compound  space group  method  lowest optical phonon at the zone centre (negative if imaginary) [cm⁻¹]
CrIr5As  P4/mmm  PET-OMat-S (machine-learned potential)  92.32